WC gives Ni5CoS8 (F-43m) (+0.8% uniaxial strain along [110]) a density of states within about 0.4 eV of the Fermi level of 0.595 states/eV per atom.
HSE06 gives Lu6O3N2 (C2/m) a density of states within about 0.4 eV of the Fermi level of 0.285 states/eV per atom.
r2SCAN+rVV10 predicts that Si9C7 (P3m1) (at 2 GPa) has a density of states within about 0.4 eV of the Fermi level of 0.188 states/eV per atom.
r2SCAN gives Zr2V6SiGe3 (C2) a density of states within about 0.4 eV of the Fermi level of 0.710 states/eV per atom, a spin polarisation near the Fermi level of 17.91 % and a largest spin moment on one atom of 1.225 μB.
PBEsol predicts that AlYLaMg (P4/nmm) has a density of states within about 0.4 eV of the Fermi level of 0.801 states/eV per atom and an energy relative to the F-43m order of 21.34 meV/atom.
r2SCAN predicts that Zr6O3N (R32) (R32 order with 0% unlike pairs) has a density of states within about 0.4 eV of the Fermi level of 0.372 states/eV per atom and an energy relative to the R3 order of -1.080 meV/atom.
TM predicts that Cu5Ag4Co3 (P3m1) has a density of states within about 0.4 eV of the Fermi level of 0.536 states/eV per atom, a spin polarisation near the Fermi level of -43.41 % and a largest spin moment on one atom of 1.853 μB.
HSE06 gives CuPt6Sb (I4/mmm) a density of states within about 0.4 eV of the Fermi level of 0.508 states/eV per atom.
PBEsol gives Sn3Pd8 (C2/m) a density of states within about 0.4 eV of the Fermi level of 0.422 states/eV per atom, a shear modulus (Hill average) of 41.45 GPa, a Young's modulus (Hill average) of 115.1 GPa, a Poisson's ratio (Hill average) of 0.388, a longitudinal speed of sound in a polycrystal of 4.448 km/s and a transverse speed of sound in a polycrystal of 1.902 km/s.
r2SCAN gives V3TiSi2C6 (P3m1) (remark: doubtful: the average over energy may be far from the value at the Fermi level itself, and can even change the other way) a density of states within about 0.4 eV of the Fermi level of 0.367 states/eV per atom.
LDA predicts that RuWMoO8 (Cm) (-0.75% biaxial strain in the (100) plane) has a density of states within about 0.4 eV of the Fermi level of 0.246 states/eV per atom.
BLYP predicts that SnTe2 (Pa-3) (-3% biaxial strain in the (111) plane) (remark: doubtful) has a density of states within about 0.4 eV of the Fermi level of 0.468 states/eV per atom.
r2SCAN predicts that Mo4W4Nb3Ta3 (Amm2) (Amm2 order with 50% unlike pairs) has a density of states within about 0.4 eV of the Fermi level of 0.609 states/eV per atom and an energy relative to the Cmmm order of -0.213 meV/atom.
In the lab, Mn0.50Zn0.50 (alloy, β1, CsCl type, Pm-3m) shows an ordered moment of 3.4 μB (for Mn, canted, total Mn moment, neutron diffraction). mBEEF predicts that MnZn (P4/mmm) (spins parallel) has a density of states within about 0.4 eV of the Fermi level of 0.518 states/eV per atom, a spin polarisation near the Fermi level of -39.89 % and a largest spin moment on one atom of 3.854 μB.
r2SCAN gives PdWV6 (Cmmm) a density of states within about 0.4 eV of the Fermi level of 0.856 states/eV per atom and an energy relative to the I4/mmm order of -29.18 meV/atom.
LDA gives FeSi5 (I4/mcm) a density of states within about 0.4 eV of the Fermi level of 0.494 states/eV per atom.
optB88-vdW predicts that Pt8Co3 (C2/m) has a density of states within about 0.4 eV of the Fermi level of 1.214 states/eV per atom, a spin polarisation near the Fermi level of -33.31 % and a largest spin moment on one atom of 1.908 μB.
PBEsol gives Al6Cu2MoNb3 (P3m1) (+1.5% shear strain between [11-20] and [0001]) a density of states within about 0.4 eV of the Fermi level of 0.352 states/eV per atom, an energy relative to the unstrained cell of 1.144 meV/atom and a shear stress of 1.659 GPa.
PBEsol gives NiAg2Cu2Ir2 (P1) (P1 order with 68% unlike pairs) a density of states within about 0.4 eV of the Fermi level of 1.108 states/eV per atom and an energy relative to the Cm order with 82% unlike pairs of -24.38 meV/atom.
vdW-DF3-opt1 gives Al6Zn2Zr3Hf (R3m) a density of states within about 0.4 eV of the Fermi level of 0.510 states/eV per atom.
PBEsol gives Pt10TiZr (C2/m) a density of states within about 0.4 eV of the Fermi level of 0.774 states/eV per atom.
PBEsol predicts that WTaB (P4/mbm) has a density of states within about 0.4 eV of the Fermi level of 0.415 states/eV per atom, a shear modulus (Hill average) of 181.3 GPa, a Young's modulus (Hill average) of 451.9 GPa, an elastic constant C11 of 553.8 GPa, an elastic constant C12 of 134.8 GPa and an elastic constant C13 of 200.4 GPa.
PBEsol gives Cr3Pd7 (C2/m) (no spin) a density of states within about 0.4 eV of the Fermi level of 1.337 states/eV per atom and an energy relative to the ferromagnetic start of 280.5 meV per Cr atom.
r2SCAN predicts that GaAl2Zn3Au3Zr3 (P-1) (on the lattice of Ti3Au3Zn3Al2Ga) has a density of states within about 0.4 eV of the Fermi level of 0.411 states/eV per atom.